Compound & Space group & Case & Method & E_f [eV] \\
\hline
Pt12Pd3Ga & P4/mmm & neutral Pt vacancy (site 4 of 5), 32-atom cell, from the pure elements & r2SCAN & 0.85 \\